Calculated properties

[mBEEF] (100)-oriented Ti₂RuB₂ surface [P4/mbm], film 5.8 angstroms in thickness: DOS near E_F (about ±0.2 eV) = 0.688 states/eV per atom
[DFT-r2SCAN] BaBiBS₄ [P-1], In_B defect, 1 of 6 replaced (remark: doubtful: two programs disagree under PBEsol): cell length a = 6.435 Å, lattice constant b = 7.797 Å, unit-cell parameter c = 7.979 Å
[BEEF-vdW] FeTi₂O₅ [P-1], F_O defect (next to 2 Fe and 2 Ti), 1 of 20 replaced (remark: doubtful: it includes the strain energy of another functional's geometry): energy of substitution = -0.40 eV
[r2SCAN+D3(BJ)] Ga3S4 [C2/m]: DOS near E_F (about ±0.4 eV) = 0.160 states/eV per atom
[AM05] Cu₃VSeS₃ [R3m]: volume = 19.6 Å^3/atom
[DFT-r2SCAN] Pt3Al [I4/mcm], Mn substituting for Al, 1 in 8: total magnetic moment per cell = 4.704 μB, maximum local spin moment = 4.197 μB
[SevenNet-l3i5 (machine-learned potential)] MnIr₅ [Cmmm] (remark: without LO-TO splitting): highest phonon wavenumber at q = 0 (without LO–TO splitting) = 211 cm⁻¹
[HLE17] (11-20)-oriented MgScIr₂Ga₂ surface [P-3m1], film 8.7 angstroms in thickness (remark: doubtful): DOS near E_F (about ±0.2 eV) = 0.495 states/eV per atom
[DFT-r2SCAN] RhCu7 [Fm-3m], neutral N interstitial, 32-atom cell: maximum host-atom displacement Δr_max = 0.142 Å
[DFT-PBEsol] Zr5TiTa2N2 [I4/mmm]: heat of formation = -0.72 eV atom⁻¹
[DFT-PBEsol] LaNi₂SbC [Cmcm]: bulk elastic modulus = 115 GPa
[N12] CuBC₄N₄ [P-43m], Ag_Cu defect, 1 of 4 replaced: energy of substitution = 0.85 eV
[rVV10] Sc2GeSe4 [R3m], neutral Sc vacancy (site 1 of 2), 28-atom cell, from the pure elements: E_form = 5.09 eV
[PET-OMat-S (machine-learned potential)] ScPt₂Ag [I4/mmm], Cu_Ag defect, 1 of 8 replaced: energy of substitution = -0.22 eV
[HSE03] Sc3AuIn2 [P4/mmm], Sn substituting for In, 1 in 8: DOS near E_F (about ±0.4 eV) = 0.658 states/eV per atom
[HSE12s] Ta₇Mo [P-1], Cᵢ⁰ defect, 32-atom supercell: DOS near E_F (about ±0.4 eV) = 0.876 states/eV per atom
[DFT-r2SCAN] Zr5TiZn4 [P4/mmm], (110) surface, 6.9 Å film: surface energy per unit area = 1.75 J m⁻²
[DFT-PBEsol] cubic Laves phase TiCo₂, Be_Co defect, Be doping level: 6.25%: DOS near E_F (about ±0.4 eV) = 1.343 states/eV per atom
[WC] Co₃Pd [P6₃/mmc]: DOS near E_F (about ±0.2 eV) = 0.624 states/eV per atom, electron spin polarization in an energy window around E_F = -53.34 %, maximum local spin moment = 1.878 μB
[HSE06+D3(BJ)] Mo₃SnS₅Se₃ [P3m1], Sn_S⁰ defect (site 1 of 5), 36-atom supercell, referenced to the pure elements (remark: doubtful: it includes the strain energy of another functional's geometry): E_form = 2.93 eV
[DFT-r2SCAN] (10-11)-oriented Ag₅Al₂ surface [R-3m], film 12.5 angstroms in thickness: surface energy per unit area = 1.01 J m⁻²
[DFT-r2SCAN] MnFeGa [I4mm] (remark: doubtful: it relaxed to a cell whose proportions differ from the given one's by over 8%): DOS near E_F (about ±0.2 eV) = 0.337 states/eV per atom, avg. Fermi velocity v_F = 5.904 10⁵ m/s, electron spin polarization in an energy window around E_F = 5.07 %, isotropic shear modulus μ (Hill approximation) = 62.95 GPa, Young's modulus (Voigt–Reuss–Hill average) = 160.5 GPa, C11 = 269.9 GPa
[DFT (LDA)] Ga₄Al₃P₇ [Imm2], Sn_Ga defect (site 1 of 2), 1 of 8 replaced (remark: doubtful: it includes the strain energy of another functional's geometry): energy of substitution = 1.73 eV
[optPBE-vdW] CdI2-type HfTe₂, Ga_Hf defect, 1 of 9 replaced: DOS near E_F (about ±0.4 eV) = 0.307 states/eV per atom